Task: estimate the HISS result for an O vacancy with 2 La in place of 2 Hf beside it near the interface of orthorhombic HfO2(100) on amorphous SiO2 (in orthorhombic HfO₂, 0.7 Å from interface 1) (remark: one site in one model; includes a wider rearrangement of the stack; the same calculation in HSE06 missed its lab check).
Answer: Et − EV (0/-2, o-HfO₂) 6.23 eV